SevenNet-0 (machine-learned potential) predicts that HfMoGe in Pnma has a formation energy of -0.62 eV/atom. optB88-vdW predicts that W substituting for Ti in L12 TiCo3 in Pm-3m (1 in 8) has a density of states within about 0.4 eV of the Fermi level of 1.283 states/eV per atom and a largest spin moment on one atom of 0.000 μB. GGA-PBEsol predicts that sulfur substituting for oxygen (SO) (next to 6 Ba) in rhombohedral Ba3NiO4 in R-3c (1/16 substitution) has a net spin moment of the cell of 8 μB and a largest spin moment on one atom of 1.245 μB. HSE gives rhombohedral AcOH(10-10) in R-3m (3.6 Å thick film) an ionization energy of 5.47 eV. r²SCAN gives the (10-11) surface of Ag2Cu3 in R-3m (4.7 Å film) a mean distance to the nearest neighbour of 2.498 Å, a distance between the film's outermost nuclei of 3.558 Å and a shortest distance between two atoms of 2.427 Å. OFR2 gives a neutral Zn vacancy (next to 3 S and 1 Se) in Cd2Zn3S2Se3 in Cm (30-atom cell) (remark: doubtful: the moment doesn't fit the electron count, so bands are partly filled on this k-mesh) a net spin moment of the cell of 0.861 μB and a largest spin moment on one atom of 0.118 μB. SevenNet-l3i5 (machine-learned potential) gives trigonal SrOs2O6 in P-31m a shear modulus (Hill average) of 29.06 GPa, a Young's modulus (Hill average) of 77.96 GPa, an elastic constant C11 of 175.1 GPa, an elastic constant C12 of 109.6 GPa, an elastic constant C13 of 46.55 GPa and an elastic constant C33 of 79.56 GPa. r²SCAN gives a neutral native sulfur interstitial (S_i) in trigonal RbFeS2O8 in P-3 (calculated in a cell of 36 atoms) (remark: not the ground state) a computed gap between filled and empty levels of 0.609 eV. HSE predicts that monoclinic ordered Hf0.5Ti0.5Ni(0 1 0) in P21/m (4.0 Å thick film) has a computed band gap of 0.00 eV. GGA-PBEsol predicts that a neutral C interstitial in Ce2NiGa10 in I4/mmm (26-atom cell, from the pure elements) has a formation energy of 2.32 eV. PET-OMat-S (machine-learned potential) gives iron substituting for indium (FeIn) in CsCl-type RhIn in Pm-3m (1/16 substitution) a substitution energy of 0.91 eV. r²SCAN gives sulfur substituting for oxygen (SO) (site 2 of 3) in tetragonal Sr2MnGe2O7 in P-421m (1/28 substitution) a lattice constant a of 8.308 Å, a lattice constant c of 5.396 Å, a mean distance from the doped site to its nearest neighbour of 2.110 Å and a change in volume per atom of 2.147 %. HSE12 gives a two-dimensional (2D) nanosheet of rhombohedral Sr2SeBr2 in R-3m (layer number N = 1) a computed smallest direct gap of 5.189 eV. HSE gives a neutral Ag vacancy (site 2 of 2) in K2Ag2ZrTe4 in C2 (36-atom cell) a computed widest gap near the Fermi level of 1.968 eV and a computed gap between filled and empty levels of 0.000 eV. HSE gives orthorhombic HfCoGe(0 0 1) in Pnma (14.2 Å thick film) a work function of 3.69 eV. r²SCAN gives orthorhombic MgGa in Cmcm a density of states within about 0.4 eV of the Fermi level of 0.278 states/eV per atom. r²SCAN predicts that scandium substituting for magnesium (ScMg) in cubic MgNbOsGa in F-43m (1/8 substitution) (remark: doubtful: the moment doesn't fit the electron count, so bands are partly filled on this k-mesh) has a net spin moment of the cell of 0.771 μB and a largest spin moment on one atom of 0.232 μB. GGA-PBEsol predicts that orthorhombic Ca2Bi2O7 in Imma (remark: doubtful) has a hole mass (harmonic mean over directions) of 2.021 m_e. LDA gives sulfur substituting for tellurium (STe) in monoclinic ordered Hf0.75Ti0.25Se1.5Te0.5 in P2/m (1/4 substitution) (remark: doubtful: the cells may differ in a second way, such as a distortion that only some of them made, so their differences needn't come from the stated change) a density of states within about 0.4 eV of the Fermi level of 0.274 states/eV per atom. r²SCAN gives a neutral missing yttrium atom (VY) in tetragonal MgY2Pd3Al4 in P-4m2 (40-atom cell, chemical potentials of the pure elements) a formation energy of 3.78 eV. HSE predicts that tetragonal LiCdPSe4 in I-4 has a volume of 27.4 Å³/atom. vdW-DF-cx predicts that a neutral missing nitrogen atom (VN) in monoclinic Zr6C3N2 in C2/m (calculated in a cell of 33 atoms) has a density of states within about 0.4 eV of the Fermi level of 0.315 states/eV per atom. r2SCAN+rVV10 predicts that the (001) surface of V2MnPd8 in C2/m (11.7 Å film) has a density of states within about 0.2 eV of the Fermi level of 0.771 states/eV per atom, a spin polarisation near the Fermi level of 48.96 % and a largest spin moment on one atom of 4.283 μB. B3LYP gives rhombohedral LaY2LuO6 in R3 a computed widest gap near the Fermi level of 6.204 eV and a computed gap between filled and empty levels of 6.204 eV.